[r2SCAN on r2SCAN+rVV10 geometries] bare TiN(100), Cl atom (in ClH2Si; bonded to Si, and to Ti of the surface) of reacted SiH2Cl2 (split into ClH2Si (on Ti) and Cl (on Ti)), coverage 0.86 per nm² (remark: other products may be lower): Bader charge on Cl in the ground state = -0.76 e, net Bader charge of the core-ionized chlorine atom, core-hole charge included = -0.07 e, adsorbate Bader electron gain in the core-hole state (overstates charge transfer) = 0.44
[r2SCAN on r2SCAN+rVV10 geometries] Al2O3 (amorphous, 7.2 surface F per nm²), Cl atom (bonded to Si, and to Al of the surface) of intact adsorbed SiMe3Cl, θ = 0.90 nm⁻² (remark: one small patch, and a learned potential made the glass; the surface is metastable, as it has a lower form): Bader charge on Cl in the ground state = -0.79 e, net Bader charge of the core-ionized chlorine atom, core-hole charge included = -0.03 e, adsorbate Bader electron gain in the core-hole state (overstates charge transfer) = 0.09
[r²SCAN] Al3Sc (Pm-3m), interstitial Cl, another low site, Cl next to 3 Al and 1 Sc, 1.67 Å from the nearest ideal Al site: net Bader charge of chlorine = -1.39 e, chlorine atomic volume V from Bader partitioning = 19.6 Å3
[r2SCAN on r2SCAN+rVV10 geometries] bare Ru(0001) surface, Cl atom (bonded to 3 Ru of the surface) of reacted Si(nPr)Cl3 (split into C3H7Cl2Si (on Ru) and Cl (on Ru)), θ = 0.99 nm⁻² (remark: other products may be lower): Bader charge on Cl in the ground state = -0.48 e, net Bader charge of the core-ionized chlorine atom, core-hole charge included = -0.04 e, adsorbate Bader electron gain in the core-hole state (overstates charge transfer) = 0.61
[r2SCAN on r2SCAN+rVV10 geometries] (2×1)-reconstructed Si(100) surface with each dimer atom capped by one Cl, Cl atom (in CH3AlCl; bonded to Al) of reacted AlMe2Cl (split into CH3AlCl2 (with Cl from the slab, with no bond to the surface) and CH3 (on Si)), θ = 0.85 nm⁻² (remark: other products may be lower): Bader charge on Cl in the ground state = -0.81 e, net Bader charge of the core-ionized chlorine atom, core-hole charge included = 0.03 e, adsorbate Bader electron gain in the core-hole state (overstates charge transfer) = 0.16
[r2SCAN on r2SCAN+rVV10 geometries] bare NiSi(010), in the setting Pnma, whose b is the shortest axis, Cl atom (bonded to Si, and to Si of the surface) of intact adsorbed SiCl4, coverage 0.89 per nm² (remark: the thin slab distorts; the surface is metastable, as it has a lower form; at best metastable, as a reacted form is lower): Bader charge on Cl in the ground state = -0.73 e, net Bader charge of the core-ionized chlorine atom, core-hole charge included = -0.11 e, adsorbate Bader electron gain in the core-hole state (overstates charge transfer) = 0.54
[r2SCAN on r2SCAN+rVV10 geometries] hydroxylated monoclinic ZrO2(-111), with 4.5 bridging OH per nm², Cl atom (bonded to Mo) of intact adsorbed MoO2Cl2, coverage 0.75 per nm² (remark: a bond of the surface opens): Bader charge on Cl in the ground state = -0.49 e, net Bader charge of the core-ionized chlorine atom, core-hole charge included = 0.12 e, adsorbate Bader electron gain in the core-hole state (overstates charge transfer) = 0.28
[r2SCAN on r2SCAN+rVV10 geometries] clean CoSi2(111) surface with Si–Co–Si trilayer termination, Cl atom (bonded to Al, and to Si of the surface) of intact adsorbed AlMe2Cl, θ = 0.91 nm⁻² (remark: at best metastable, as a reacted form is lower): Bader charge on Cl in the ground state = -0.79 e, net Bader charge of the core-ionized chlorine atom, core-hole charge included = -0.12 e, adsorbate Bader electron gain in the core-hole state (overstates charge transfer) = 0.41
[r2SCAN on r2SCAN+rVV10 geometries] bare Mo(110) surface, Cl atom (in Cl3Ta; bonded to Ta) of reacted TaCl5 (split into Cl3Ta (on Mo) and 2 × Cl (on Mo)), θ = 0.89 nm⁻² (remark: other products may be lower): Bader charge on Cl in the ground state = -0.58 e
[r2SCAN on r2SCAN+rVV10 geometries] Si0.5Ge0.5(100)-(2×1) with the dangling bond of every dimer atom saturated by one Cl, surface Cl atom (bonded to Ge; 0.1 Å below the surface's top heavy atom; one of 4 alike) (remark: one random arrangement of the alloy): Bader charge on Cl in the ground state = -0.52 e, net Bader charge of the core-ionized chlorine atom, core-hole charge included = 0.10 e
[r2SCAN on r2SCAN+rVV10 geometries] bare Cu(111) surface, Cl atom (bonded to 3 Cu of the surface) of the adsorbed product of the step MoO2Cl2 → MoO2Cl* + Cl*, θ = 1.14 nm⁻² (remark: the product may have lower forms): Bader charge on Cl in the ground state = -0.53 e, net Bader charge of the core-ionized chlorine atom, core-hole charge included = -0.02 e, adsorbate Bader electron gain in the core-hole state (overstates charge transfer) = 0.58
[r2SCAN on r2SCAN+rVV10 geometries] (2×2) phase of fcc-site O on Ir(111) at 1/4 ML coverage, Cl atom (bonded to W, and to Ir of the surface; one of 2 alike) of intact adsorbed WCl5, θ = 0.98 nm⁻² (remark: a bond of the surface opens): Bader charge on Cl in the ground state = -0.43 e, net Bader charge of the core-ionized chlorine atom, core-hole charge included = 0.03 e, adsorbate Bader electron gain in the core-hole state (overstates charge transfer) = 0.72
[r2SCAN on r2SCAN+rVV10 geometries] amorphous Si2N2O with 1.7 NH2, 3.4 OH and 3.4 NH per nm², Cl atom (no bond to the surface; accepting 2 H bonds from N, accepting an H bond from O) of reacted HCl (split into Cl (with no bond to the surface) and H (on N)), θ = 0.85 nm⁻² (remark: one small patch, and a learned potential made the glass; the surface is metastable, as it has a lower form; other products may be lower): Bader charge on Cl in the ground state = -0.77 e, net Bader charge of the core-ionized chlorine atom, core-hole charge included = 0.03 e, adsorbate Bader electron gain in the core-hole state (overstates charge transfer) = 0.20
[r²SCAN] additional Cl atom in a-Ta2N, in one cell, at the most stable site, with nearby atoms Ta 2.51, Ta 2.56, Ta 2.67, Ta 2.68, Ta 2.78, N 2.79 Å away (remark: a most stable site has a host atom moved to another place, and a lower one may have been missed; a learned potential made the glass): Bader effective charge of Cl = -0.82 e, approx. partial volume V_Cl = 15.3 Å3, displacement of the most displaced host atom (N) = 2.44 Å
[r2SCAN on r2SCAN+rVV10 geometries] clean GaAs(110) surface, Cl atom (bonded to Ga of the surface) of reacted HCl (split into Cl (on Ga) and H (on As)), θ = 0.74 nm⁻² (remark: other products may be lower): Bader charge on Cl in the ground state = -0.65 e, net Bader charge of the core-ionized chlorine atom, core-hole charge included = 0.05 e, adsorbate Bader electron gain in the core-hole state (overstates charge transfer) = 0.31
[r2SCAN on r2SCAN+rVV10 geometries] bare h-La2O3(0001), Cl atom (bonded to 3 La of the surface) of the adsorbed product of the step HfCl4 → HfCl3* + Cl*, θ = 0.83 nm⁻² (remark: the product may have lower forms): Bader charge on Cl in the ground state = -0.75 e
[r2SCAN on r2SCAN+rVV10 geometries] bare W(110), Cl atom (in Cl2Mo; bonded to Mo, and to W of the surface; one of 2 alike) of reacted MoOCl4 (split into Cl2Mo (on W), O (on W) and 2 × Cl (on W)), coverage 0.88 per nm² (remark: other products may be lower): Bader charge on Cl in the ground state = -0.61 e, net Bader charge of the core-ionized chlorine atom, core-hole charge included = -0.07 e, adsorbate Bader electron gain in the core-hole state (overstates charge transfer) = 0.72
[r2SCAN on r2SCAN+rVV10 geometries] bare Al(111) surface, Cl atom (in Cl4Mo; bonded to Mo, and to Al of the surface; one of 2 alike) of the adsorbed product of the step MoCl5 → MoCl4* + Cl*, θ = 0.91 nm⁻² (remark: the product may have lower forms): Bader charge on Cl in the ground state = -0.74 e, net Bader charge of the core-ionized chlorine atom, core-hole charge included = -0.11 e, adsorbate Bader electron gain in the core-hole state (overstates charge transfer) = 0.56
[r2SCAN on r2SCAN+rVV10 geometries] gaseous trichlorosilane (SiHCl3), Cl atom (bonded to Si; one of 3 alike), free molecule: Bader charge on Cl in the ground state = -0.74 e, net Bader charge of the core-ionized chlorine atom, core-hole charge included = 0.05 e
[r2SCAN on r2SCAN+rVV10 geometries] clean (101) face of TiO2 in the anatase structure, Cl atom (in Cl2Hf; bonded to Hf) of the adsorbed product of the step HfCl3* → HfCl2* + Cl* (earlier: HfCl4 dissociates at its bond to Cl), θ = 0.86 nm⁻² (remark: the product may have lower forms): Bader charge on Cl in the ground state = -0.61 e, net Bader charge of the core-ionized chlorine atom, core-hole charge included = 0.11 e, adsorbate Bader electron gain in the core-hole state (overstates charge transfer) = 0.26
[r2SCAN on r2SCAN+rVV10 geometries] bare Rh(111) surface, Cl atom (bonded to 3 Rh of the surface) of reacted HCl (split into Cl (on Rh) and H (on Rh)), θ = 1.01 nm⁻² (remark: other products may be lower): Bader charge on Cl in the ground state = -0.40 e, net Bader charge of the core-ionized chlorine atom, core-hole charge included = -0.01 e, adsorbate Bader electron gain in the core-hole state (overstates charge transfer) = 0.61
[r2SCAN on r2SCAN+rVV10 geometries] amorphous HfO2 with 6.7 OH per nm², Cl atom (bonded to Si, and to Hf of the surface) of intact adsorbed SiCl4, coverage 0.84 per nm² (remark: one small patch, and a learned potential made the glass; at best metastable, as a reacted form is lower): Bader charge on Cl in the ground state = -0.72 e, net Bader charge of the core-ionized chlorine atom, core-hole charge included = 0.00 e, adsorbate Bader electron gain in the core-hole state (overstates charge transfer) = 0.17
[r2SCAN on r2SCAN+rVV10 geometries] bare RuAl(110), Cl atom (bonded to W) of intact adsorbed WOCl4, coverage 1.00 per nm² (remark: at best metastable, as a reacted form is lower; a charge-transfer final state, so the main line may lie higher): net Bader charge of the core-ionized chlorine atom, core-hole charge included = 0.03 e, adsorbate Bader electron gain in the core-hole state (overstates charge transfer) = 0.88
[r2SCAN on r2SCAN+rVV10 geometries] bare Co(0001) surface, Cl atom (bonded to 3 Co of the surface; one of 2 alike) of the adsorbed product of the step MoO2Cl* → MoO2* + Cl* (earlier: MoO2Cl2 dissociates at its bond to Cl), θ = 1.19 nm⁻² (remark: the product may have lower forms): Bader charge on Cl in the ground state = -0.53 e, net Bader charge of the core-ionized chlorine atom, core-hole charge included = -0.03 e, adsorbate Bader electron gain in the core-hole state (overstates charge transfer) = 0.58, spread of the Cl 2p3/2 initial-state shifts across like atoms (highest minus lowest) = 0.08 eV
[r2SCAN on r2SCAN+rVV10 geometries] fluorinated wurtzite ZnO(10-10), with 11.9 F per nm², Cl atom (in Cl3Hf; bonded to Hf, and to 2 Zn of the surface) of reacted HfCl4 (split into Cl3Hf (on F, O and Zn) and Cl (on Zn)), coverage 0.75 per nm² (remark: the surface is metastable, as it has a lower form; other products may be lower): Bader charge on Cl in the ground state = -0.62 e, net Bader charge of the core-ionized chlorine atom, core-hole charge included = 0.04 e, adsorbate Bader electron gain in the core-hole state (overstates charge transfer) = 0.27
[r2SCAN on r2SCAN+rVV10 geometries] pristine surface of amorphous InGaZnO4, Cl atom (bonded to Cl, and to O of the surface) of intact adsorbed Cl2, θ = 0.86 nm⁻² (remark: one small patch, and a learned potential made the glass; partly dissociated, with a bond stretched by over 18%; at best metastable, as a reacted form is lower): Bader charge on Cl in the ground state = 0.03 e
[r2SCAN on r2SCAN+rVV10 geometries] β-Si3N4(0001) (6.0 NH2/nm², 6.0 NH/nm²), Cl atom (in AlCl2H5HfN3; bonded to Al) of the adsorbed product of the step Hf-N-H* + AlCl3 → Hf-N-AlCl2* + HCl (earlier: HfCl4 binds at N-H and loses Cl as HCl, then NH3 replaces the grafted group's Cl with NH2, releasing HCl (three times)), θ = 0.67 nm⁻² (remark: the product may have lower forms): Bader charge on Cl in the ground state = -0.84 e, net Bader charge of the core-ionized chlorine atom, core-hole charge included = 0.01 e, adsorbate Bader electron gain in the core-hole state (overstates charge transfer) = 0.13
[r2SCAN on r2SCAN+rVV10 geometries] bare, unpassivated (001) surface of the C54 polymorph of TiSi2, Cl atom (bonded to Si, and to Ti of the surface) of intact adsorbed SiMe3Cl, θ = 0.64 nm⁻² (remark: the thin slab distorts; the surface is metastable, as it has a lower form; at best metastable, as a reacted form is lower): Bader charge on Cl in the ground state = -0.79 e, net Bader charge of the core-ionized chlorine atom, core-hole charge included = -0.14 e, adsorbate Bader electron gain in the core-hole state (overstates charge transfer) = 0.37
[r2SCAN on r2SCAN+rVV10 geometries] α-cristobalite SiO2 (101) with silanol number αOH = 4.9 nm⁻² (single silanols), Cl atom (in ClF2; bonded to 2 F, and to O of the surface) of reacted ClF3 (split into ClF2HO (with OH from the slab, with no bond to the surface) and F (on Si)), θ = 0.61 nm⁻² (remark: other products may be lower; less sure, as electrons probably drifted into a level that the hole pulls down): net Bader charge of the core-ionized chlorine atom, core-hole charge included = 1.21 e, adsorbate Bader electron gain in the core-hole state (overstates charge transfer) = 0.48
[r2SCAN on r2SCAN+rVV10 geometries] clean InP(110) surface, Cl atom (bonded to P of the surface) of reacted Cl2 (split into Cl (on In) and Cl (on P)), θ = 0.68 nm⁻² (remark: other products may be lower): Bader charge on Cl in the ground state = -0.57 e, net Bader charge of the core-ionized chlorine atom, core-hole charge included = 0.05 e, adsorbate Bader electron gain in the core-hole state (overstates charge transfer) = 0.35
[r2SCAN on r2SCAN+rVV10 geometries] hydroxylated MgO(111) substrate with 13.1 × 10¹⁴ bridging OH groups/cm², Cl atom (no bond to the surface; accepting 3 H bonds from O) of reacted HCl (split into Cl (with no bond to the surface) and H (on O)), θ = 1.09 nm⁻² (remark: other products may be lower): Bader charge on Cl in the ground state = -0.77 e, net Bader charge of the core-ionized chlorine atom, core-hole charge included = 0.05 e, adsorbate Bader electron gain in the core-hole state (overstates charge transfer) = 0.18
[r2SCAN on r2SCAN+rVV10 geometries] clean GaN(10-10) surface, Cl atom (bonded to Ga of the surface) of the adsorbed product of the step HfCl4 → HfCl3* + Cl*, θ = 1.01 nm⁻² (remark: the product may have lower forms): Bader charge on Cl in the ground state = -0.62 e, net Bader charge of the core-ionized chlorine atom, core-hole charge included = 0.07 e, adsorbate Bader electron gain in the core-hole state (overstates charge transfer) = 0.25